First-principles data

r²SCAN+rVV10 run on NbMo₂WS₃Se₅ (Pm) (remark: doubtful: it includes the strain energy of another functional's geometry) finished: energy of mixing from NbW3S3Se5 and NbMo3S3Se5 in the Pm structure = -3.028 meV/atom